Computed values

* tetragonal Fe2Mn2Ni (space group I4mm): PET-OMat-S (machine-learned potential) (remark: not the ground state) shear modulus (Hill average) 58.26 GPa, Young's modulus (Hill average) 151.3 GPa, elastic constant C11 170.0 GPa, elastic constant C12 100.9 GPa, elastic constant C13 110.1 GPa, elastic constant C33 144.3 GPa
* half-Heusler ScPtSb: PBE shear modulus (Hill average) 53.91 GPa, Young's modulus (Hill average) 139.5 GPa, elastic constant C11 171.2 GPa, elastic constant C12 83.69 GPa, elastic constant C44 61.95 GPa
* trigonal Ga3NAs2 (space group P3m1): PET-MAD-S 1.6 (machine-learned potential) shear modulus (Hill average) 41.02 GPa, Young's modulus (Hill average) 106.0 GPa, elastic constant C11 131.9 GPa, elastic constant C12 66.56 GPa, elastic constant C13 45.34 GPa, elastic constant C33 188.3 GPa
* rhombohedral CaAgScN2 (space group R3m): PET-MAD-S 1.6 (machine-learned potential) shear modulus (Hill average) 36.01 GPa, Young's modulus (Hill average) 94.84 GPa, elastic constant C11 173.0 GPa, elastic constant C12 69.51 GPa, elastic constant C13 59.18 GPa, elastic constant C33 94.68 GPa
* orthorhombic NbSi4C5 (space group Imm2): MACE-MPA-0 (machine-learned potential) shear modulus (Hill average) 112.4 GPa, Young's modulus (Hill average) 282.8 GPa
* Ba2Ag2PSb (space group P-6m2), on the lattice of Ba2Ag2PAs: PBEsol shear modulus (Hill average) 33.74 GPa, Young's modulus (Hill average) 87.35 GPa, elastic constant C11 140.8 GPa, elastic constant C12 65.74 GPa, elastic constant C13 48.73 GPa, elastic constant C33 73.60 GPa
* trigonal Ge3C (space group P3m1): PET-OMAD-S (machine-learned potential) shear modulus (Hill average) 33.96 GPa, Young's modulus (Hill average) 91.11 GPa, elastic constant C11 145.7 GPa, elastic constant C12 49.78 GPa, elastic constant C13 73.19 GPa, elastic constant C33 196.0 GPa
* 1T-HfS2 (space group P-3m1): vdW-DF-C09 shear modulus (Hill average) 32.79 GPa, Young's modulus (Hill average) 79.32 GPa, elastic constant C11 153.1 GPa, elastic constant C12 30.10 GPa, elastic constant C13 11.80 GPa
* orthorhombic Mo3Co (space group Cmmm): SevenNet-l3i5 (machine-learned potential) shear modulus (Hill average) 58.13 GPa, Young's modulus (Hill average) 162.1 GPa, Poisson's ratio (Hill average) 0.394, longitudinal speed of sound in a polycrystal 5.826 km/s, transverse speed of sound in a polycrystal 2.433 km/s, elastic Debye temperature 334.8 K
* rhombohedral CuAlSn2O6 (space group R3): rigid-ion Morse (force field) shear modulus (Hill average) 67.83 GPa, Young's modulus (Hill average) 178.8 GPa, elastic constant C11 310.8 GPa, elastic constant C12 107.6 GPa, elastic constant C13 86.23 GPa, elastic constant C33 293.3 GPa
* monoclinic Co3Fe (space group C2/m): SevenNet-0 (machine-learned potential) shear modulus (Hill average) 53.49 GPa, Young's modulus (Hill average) 146.6 GPa, Poisson's ratio (Hill average) 0.370, longitudinal speed of sound in a polycrystal 5.445 km/s, transverse speed of sound in a polycrystal 2.476 km/s, elastic Debye temperature 372.9 K
* orthorhombic Cr2MoO9 (space group Cmmm): SevenNet-0 (machine-learned potential) shear modulus (Hill average) 63.37 GPa, Young's modulus (Hill average) 160.6 GPa